Simulation summary

According to r²SCAN, Nb segregated at the Σ5 (210)[001] symmetric tilt grain boundary in fcc Ir (1 solute atom per 0.83 nm²) (remark: this method missed its lab check) has an E_seg,min (from a bulk Ir substitutional site, negative if bound) of -0.20 eV.